Task: estimate the r2SCAN+D3(BJ) result for the (112̄0) facet of C₂N₂NbZr₃ (P6̄m2, hexagonal) (film 7.9 angstroms in thickness).
Answer: N(E) within ~0.2 eV of EF 0.445 states/eV per atom

Task: estimate the HSE result for the (001) facet of Mo₂Nb₆Ta (C2/m, monoclinic) (film 9.2 angstroms in thickness).
Answer: N(E) within ~0.2 eV of EF 0.740 states/eV per atom

Task: estimate the BEEF-vdW result for MoNiRu (P2₁/m, monoclinic).
Answer: N(E) within ~0.2 eV of EF 0.782 states/eV per atom

Q: What does HSE give for the (0001) facet of Ni₉Ti₂Zr (R3̄m, rhombohedral) (film 6.2 angstroms in thickness)?
A: The N(E) within ~0.2 eV of EF is 0.414 states/eV per atom.